## Y0.375Gd0.625TiO3 (Pnma), random alloy
HSE06 results
calculated band gap: 2.10 eV

## Ba1 Mg1 O8 Si2 Sr2 (P-3m1), Ba and Sr on each other's sites, charge: 0
r2SCAN results
energy to exchange two nearby atoms: 0.72 eV

## B4 Ba2 Se13 (P21/c), iodine on the selenium site (I_Se), on the 4e position, fractional coordinates 0.46, 0.23, 0.94
r²SCAN with HSE06 band edges results
zero phonon line (electron capture at charge 0): 1.28 eV
relaxation energy (electron capture at charge 0): 0.69 eV
mean phonon energy (electron capture at charge 0): 23 meV
lower bound on the Huang Rhys factor (electron capture at charge 0): 29.7
classical barrier to nonradiative capture (electron capture at charge 0): 0.13 eV
emission peak if radiative (electron capture at charge 0): 0.59 eV

## Rb2Ni(H2P2O7)2·2H2O (P-1), (001) surface, ending in O over HO
r²SCAN+U results
moment within spheres of topmost atoms (Ni): 1.74 μB

## BaSrCa2Te4 (barium strontium calcium telluride) (P2/m), (111) slab, BaSrCa2Te4-terminated, with BaSrCa2Te4 beneath
r²SCAN+rVV10 results
surface energy: 0.42 J/m²

## HfO2 (hafnium oxide) (Pca21), tantalum on the hafnium site (Ta_Hf)
HSE06 results
remark: shallow levels aren't counted
highest stable charge: 1 e

## As1 Cu3 S3 Se1 (110) (Cm), terminated by a half-occupied layer of Cu, with Se beneath and, on the other side, terminated by a half-occupied layer of Cu, with S and Cu beneath
r2SCAN results
mean surface energy: 0.40 J/m²
mean tensile surface stress averaged over directions: -0.2 N/m

## MgFeCrO4 (magnesium iron chromium oxide) (Imma), (110) slab, terminated by a half-occupied layer of Mg, with 2 O beneath, from the bulk band edges
HSE06 results
electron affinity: 3.22 eV

## Ag2HfF6 (silver hafnium fluoride) (P-62m), tantalum on the hafnium site (Ta_Hf)
r²SCAN with HSE06 band edges results
remark: further charges may be stable
emission width at 300 K (hole capture at charge 0): 0.68 eV

## Si-I, tellurium–tin complex (Te_Si–Sn_Si)
r2SCAN results
lowest energy found relative to the nearest pair (charge +2, 3.85 Å apart): 0.21 eV
lowest energy found relative to the nearest pair (charge +2, 4.52 Å apart): 0.18 eV
lowest energy found relative to the nearest pair (charge +2, 5.45 Å apart): 0.20 eV

## HgCd2S3 (mercury cadmium sulfide) (Cmc21), lanthanum on the mercury site (La_Hg), in the growth environment that most promotes this defect
r²SCAN+rVV10 with HSE06 band edges results
formation energy with Fermi level in mid gap: 0.83 eV

## CdZn4Se5 (R3m), In on Cd's site
HSE06 results
transition level above valence band (+1/0): 1.89 eV
transition level below conduction band (+1/0): 0.02 eV